DFT results

compound, symmetry, system, theory, remark, surface energy per unit area [J m⁻²]
Pt4Sn, I4/m, "(110)-oriented surface, film thickness 8.9 Å", vdW-DF2, doubtful: it includes the strain energy of another functional's geometry, 1.1
CdF2, P42/mnm, "(110)-oriented surface, film thickness 18.1 Å", BEEF-vdW, doubtful: it includes the strain energy of another functional's geometry, 0.5
Nb7Mo, I4/mmm, "(100)-oriented surface, film thickness 11.5 Å", SG4, doubtful: it includes the strain energy of another functional's geometry, 2.5
La2Rh2Zn, C2/c, "(001)-oriented surface, film thickness 11.5 Å", PET-OMAD-S (machine-learned potential), -, 1.3